Q: What does ωB97X-D3(BJ) give for the transition state of the gas-phase oxidative addition MoBr4 + CH4 → MoH(CH3)Br4 (singlet path)?
A: The magnitude of the imaginary frequency is 371 cm-1 and the total Hirshfeld charge on the first reactant's atoms is 0.05 e.

Q: What does ωB97X-D3(BJ) give for the transition state of the gas-phase ligand exchange HfI4 + SiH(CH3)3 → HfHI3 + SiI(CH3)3 (singlet path)?
A: The magnitude of the imaginary frequency is 91 cm-1, the Hf-Si distance (additional bond between the two reactants) is 3.22 Å, the Hf-Si Mayer bond order (additional bond between the two reactants) is 0.21 and the total Hirshfeld charge on the first reactant's atoms is -0.05 e.

Q: What does ωB97X-D3(BJ) give for the Si(CH3)4 + CH3SH → Si(CH3)3(SCH3) + CH4 protolysis transition state in the gas phase (on the singlet potential energy surface)?
A: The magnitude of the imaginary frequency is 886 cm-1, the Si-H distance (additional bond between the two reactants) is 1.81 Å, the Si-H Mayer bond order (additional bond between the two reactants) is 0.18 and the total Hirshfeld charge on the first reactant's atoms is 0.20 e.

Q: What does ωB97X-D3(BJ) give for the transition state of the gas-phase abstraction Ru(CH2CHCHCH2)(PhEt) + F → Ru(cyclo[C(CHCH3)CHCHCHCHCH])(CH2CHCHCH2) + HF (doublet path; PhEt: ethylbenzene)?
A: The magnitude of the imaginary frequency is 1285 cm-1, the Ru-F distance (additional bond between the two reactants) is 2.72 Å, the Ru-F Mayer bond order (additional bond between the two reactants) is 0.18, the total Hirshfeld charge on the first reactant's atoms is 0.35 e and the net spin population on the first reactant's atoms is 0.93.

Q: What does ωB97X-D3(BJ) give for the transition state of the gas-phase addition Nb((CH3)3CN)(N(CH3)2)3 + N2H4 → Nb((CH3)3CNH)(N(CH3)2)3(NH2NH) (on the singlet potential energy surface)?
A: The magnitude of the imaginary frequency is 1538 cm-1, the Nb-H distance (additional bond between the two reactants) is 2.13 Å, the Nb-H Mayer bond order (additional bond between the two reactants) is 0.17 and the total Hirshfeld charge on the first reactant's atoms is 0.16 e.

Task: estimate the ωB97X-D3(BJ) result for the SiF4 + (CH3)2NNH2 → SiF3NHN(CH3)2 + HF protolysis transition state in the gas phase (on the singlet potential energy surface).
Answer: magnitude of the imaginary frequency 693 cm-1 and total Hirshfeld charge on the first reactant's atoms -0.24 e

Task: estimate the ωB97X-D3(BJ) result for the transition state of the gas-phase reaction Ru(C2H5)Cp(CO)2 + Si(OH)(OSiH3)3 → Ru(OSi(OSiH3)3)Cp(CO)2 + C2H6 (singlet path, step 1 of 2; second reactant: a molecular model of a lone silanol; surface modeled: silica).
Answer: magnitude of the imaginary frequency 916 cm-1, Ru-H distance (additional bond between the two reactants) 1.95 Å, Ru-H Mayer bond order (additional bond between the two reactants) 0.18 and total Hirshfeld charge on the first reactant's atoms 0.53 e